[PBEsol on HSE06 geometries] bixbyite indium(III) oxide [Ia3̄], substitutional N on the O site, charge 0, spin 1/2, about C1 symmetry, nucleus: In with 5 O at 2.10 to 2.21 Å and 1 N at 2.48 Å, 2.48 Å from the atom with the most spin (remark: the isotropic part lacks core polarization): Fermi contact hyperfine parameter a of ¹¹⁵In = -143 MHz, ¹¹⁵In dipolar hyperfine coupling T (A∥ = A_iso + 2T) = 13.9 MHz
[PBEsol on HSE06 geometries] InGaZnO₄ (IGZO) [P2/m], Zn vacancy defect, Ga and Zn ordered in rows, charge +1, spin 1/2, about C1 symmetry, nucleus: In with 6 O at 2.15 to 2.25 Å, 3.97 Å from the atom with the most spin (remark: the state is in doubt; the isotropic part lacks core polarization): Fermi contact hyperfine parameter a of ¹¹⁵In = -5.98 MHz, ¹¹⁵In dipolar hyperfine coupling T (A∥ = A_iso + 2T) = 0.30 MHz
[PBEsol on HSE06 geometries] ZB indium phosphide, native P interstitial, charge 0, spin 1/2, about Cs symmetry, nucleus: In with 4 P at 2.45 to 2.60 Å, 2.45 Å from the atom with the most spin (remark: the isotropic part lacks core polarization): Fermi contact hyperfine parameter a of ¹¹⁵In = -76.1 MHz, ¹¹⁵In dipolar hyperfine coupling T (A∥ = A_iso + 2T) = -3.65 MHz